We ran SCAN on a (010) slab of Ga₂AlNP₂ (thickness t ≈ 7 Å (ordered-cell indices), As substitution at the outermost P sites) and found that its E_vac − E_VBM is 5.68 eV.